First-principles data

When C12H15ClN4O7 [P-1] is calculated with r2SCAN, the r2SCAN gap without the coupling is 1.57 eV.

We ran r2SCAN on LiSrP3O9 [P-1] and found that its distance to the next valence band is 0.00 eV.

We ran HSE06 on Bi2TbTl3Te6 [C2/m] (remark: 4f levels left out) and found that its computed band gap is 1.1 eV.

We ran r2SCAN on Sn3Y2La3 [P6_3/mcm] and found that its states at Fermi level with spin-orbit coupling is 0.53 per eV per atom.

We ran r2SCAN+U on Y2V3O9 [P21] and found that its net magnetic moment is 0.2 μB/atom.

When Zr3SnP [Cmcm] is calculated with r2SCAN, the interband ε2 (3 eV) is 13 and the interband ε2 (5 eV) is 9.6.

When MgHgS2 [P3m1] is calculated with r2SCAN shifted to the HSE06 gap, the refractive index at long wavelengths is 2.58, the electronic permittivity is 6.67, the refractive index at 589 nm is 2.92, the birefringence at long wavelengths is 0.311, the birefringence at 589 nm is 0.566 and the onset of direct absorption at 1 per μm is 1.80 eV.

When U3PaTl4O12 [Im-3m] is calculated with r2SCAN+U, the distance to the next valence band of its spin is 0.00 eV.

When Cs4I3Cl [Cmmm] is calculated with r2SCAN+rVV10, the electron density of states mass is 0.37 m_e, the effective density of conduction states at 300 K is 5.6e+18 per cm³, the distance to the next conduction band is 0.20 eV, the hole mass is 5.5 m_e, the hole density of states mass is 6.3 m_e and the effective density of valence states at 300 K is 4e+20 per cm³.

When PuO5Se [P2_1/m] is calculated with r2SCAN+rVV10 shifted to the HSE06 gap, the refractive index at long wavelengths is 1.99, the electronic permittivity is 3.98, the refractive index at 589 nm is 2.06, the birefringence at long wavelengths is 0.055, the birefringence at 589 nm is 0.056 and the Abbe number is 19.

When Co7Y3Si2 [R-3m] is calculated with r2SCAN, the log moment slope with log volume is 1.59 and the hydrostatic bulk modulus is 129 GPa.

We ran r2SCAN+rVV10 on C24H38N4NiO4P2S4 [P-1] and found that its elastic constant (C24) is -5.7 GPa, its elastic constant (C25) is -5.6 GPa, its elastic constant (C26) is 0.2 GPa, its elastic constant (C34) is -12.7 GPa, its elastic constant (C35) is -8.2 GPa and its elastic constant (C36) is 7.8 GPa.